Calculated properties

PBEsol on HSE06 geometries gives the In-Zn pair (In_Ga–Zn_Ga) in wurtzite GaN (charge 0, spin 1/2, about Cs symmetry, nucleus: Ga with 4 N at 1.93 to 1.96 Å, 1.95 Å from the atom with the most spin, mean of 2 alike) a quadrupole coupling eQVzz/h of ⁶⁹Ga of 9.14 MHz and a net spin on the atom (in its Voronoi cell) of 0.001 electrons.